First-principles data

HSE06 ΔSCF on r2SCAN+rVV10 geometries run on clean monoclinic HfO2(-111) surface, Si atom (in Cl3Si; bonded to 3 Cl, and to O of the surface) of reacted SiCl4 (split into Cl3Si (on Hf and O) and Cl (on Hf)), coverage 0.76 per nm² (remark: its lab check passed, but had no case like this; other products may be lower) finished: E_B(Si 2p3/2) (adsorbate-free surface E_vac = 0, calibrated to one experimental line) = 109.13 eV